Simulation summary

Task: estimate the MACE-MPA-0 (machine-learned potential) result for a neutral W vacancy in NbWCr2 (P4/mmm) (32-atom cell, from the pure elements).
Answer: formation energy 3.5 eV

Task: estimate the HSE06 result for neutral H at an interstitial site in potassium sodium silver phosphide (KNa2Ag3P2) (#166) (32-atom cell, from the pure elements) (remark: doubtful: it includes the strain energy of another functional's geometry).
Answer: formation energy 1.1 eV

Task: estimate the r2SCAN+rVV10 result for a neutral N vacancy defect (site 4 of 6) in hafnium zirconium vanadium nitride (Hf3Zr2VN6) (#99) (48-atom cell, from the pure elements) (remark: not the ground state; doubtful: it includes the strain energy of another functional's geometry).
Answer: formation energy 4.1 eV

Q: What does HSE06 give for a neutral In vacancy in InGeBr3 (P-1) (30-atom cell, from the pure elements) (remark: doubtful: it includes the strain energy of another functional's geometry)?
A: The formation energy is 0.8 eV.

Q: What does r²SCAN give for a neutral vanadium vacancy defect in hafnium tantalum vanadium carbide (HfTa4VC4) (#166) (40-atom cell, from the pure elements)?
A: The formation energy is 4.8 eV.

Task: estimate the PET-MAD-S 1.6 (machine-learned potential) result for neutral antisite W on the Se sublattice (site 3 of 4) in ordered NbW0.5Mo0.5Se4 (#187) (36-atom cell, from the pure elements) (remark: doubtful: it includes the strain energy of another functional's geometry).
Answer: formation energy 5.2 eV

Task: estimate the HSE06 result for a neutral Zr vacancy (next to 12 Cr and 4 Zr) in Zr3Cr8Al (P3m1) (36-atom cell, from the pure elements) (remark: doubtful: it includes the strain energy of another functional's geometry).
Answer: formation energy 4.5 eV

Task: estimate the optPBE-vdW result for neutral antisite Hf on the Cu sublattice (13-fold site) in Hf-Cu compound Hf5Cu3 (#123) (32-atom cell, Hf-rich) (remark: doubtful: it includes the strain energy of another functional's geometry).
Answer: formation energy 1.2 eV

Task: estimate the PBEsol result for neutral antisite Rh on the Ga sublattice (next to 3 Pd, 2 Rh and 6 Ti) in Ti-Rh-Pd-Ga compound Ti2RhPdGa2 (#187) (36-atom cell, from the pure elements).
Answer: formation energy 0.4 eV

Task: estimate the HSE06 result for a neutral Pd vacancy (11-fold site) in Pd5AgSn3 (P63/mcm) (36-atom cell, from the pure elements) (remark: doubtful: it includes the strain energy of another functional's geometry).
Answer: formation energy 1.1 eV

Task: estimate the r²SCAN result for a neutral Ga vacancy (site 1 of 5) in Ga5Al3P8 (Cm) (32-atom cell, from the pure elements).
Answer: formation energy 4.7 eV

Q: What does MACE-MPA-0 (machine-learned potential) give for a neutral Ga vacancy defect (site 2 of 4) in indium gallium aluminum antimonide (InGa4AlSb6) (#6) (24-atom cell, from the pure elements)?
A: The formation energy is 1.4 eV.